Simulation summary

Calculations on the (11-20) facet of RuPt [P-6m2] (8.2 Å thick film) with r²SCAN+rVV10 (remark: doubtful: it includes the strain energy of another functional's geometry) yield a surface energy σ of 2.8 J/m².
Calculations on the (001) facet of B20 PtAl [P213] (9.8 Å thick film) with GGA-PBE yield a work function Φ of 4.5 eV.
With GGA-PBEsol, we obtain for neutral In on the As site (next to 1 Ga and 3 In) in InGa2As2Sb [P3m1] (24-atom supercell) a DOS near E_F (about ±0.4 eV) of 0.169 states/eV per atom.
With r²SCAN, we obtain for Na3PN2O6 [Imm2] an E_form of -1.3 eV/atom.